{"formula": "(11-20)-oriented BaLaPd2P2 surface", "sg": "#164", "case": "6.3 Å thick layer", "xc": "r²SCAN", "DOS within ~0.2 eV of EF [states/eV per atom]": 0.667}